Ni₃Te(010) surface (No. 63), slab: large by r2SCAN => NH₃ adsorption energy (r2SCAN) -0.76 eV